WNbS₂Te₂ (Cm), 2D slab, 2 layers by HSEsol → calculated bandgap 0.00 eV
NbW2 (P-3m1) by rev-vdW-DF2 → volume per atom 16.5 Å^3/atom
WCo2Ni (I4/mmm), (100) surface, 7.2 Å film by DFT (PBEsol) → vacuum work function 4.91 eV
Bi₂Fe (I4/mcm) by HSE06 hybrid DFT → calculated bandgap 0.00 eV
WPd2 (Immm), (100) surface, 4.1 Å film by DFT-LDA (remark: doubtful: it includes the strain energy of another functional's geometry) → surface formation energy 3.00 J/m2
nickel carbodiimide (NiCN₂) (Cmcm), O_N, 1 in 16 by DFT (PBEsol) (remark: doubtful) → total magnetic moment per cell 0.003 Bohr magnetons, max. atomic spin moment ms 1.130 Bohr magnetons
FeCa₃N₃ (001) (Cmcm), 12.4 Å film by r2SCAN meta-GGA → CBM depth below vacuum 2.86 eV
GaZnPdRh (F4̄3m) by PET-MAD-S 1.6 (machine-learned potential) → incompressibility 167 GPa
VMoN (P4/nmm), (100) surface, 7.2 Å film by vdW-DF2 → mean density of states in a window of roughly ±0.2 eV centred on EF 0.791 states/eV per atom, electron spin polarization in an energy window around EF 1.91 %, max. atomic spin moment ms 0.689 Bohr magnetons
Sr8Ca (I4/mmm), (001) surface, 5.9 Å film by r2SCAN meta-GGA (remark: doubtful) → mean density of states in a window of roughly ±0.2 eV centred on EF 1.239 states/eV per atom
FeCaSrBaO₆ (F4̄3m), Sc_Ca, 1 in 4 by r2SCAN meta-GGA → energy of substitution -3.75 eV
tantalum disilicide (TaSi₂) (P3₂12), Fe_Ta, 1 in 9 by r²SCAN+rVV10 → mean density of states in a window of roughly ±0.4 eV centred on EF 0.288 states/eV per atom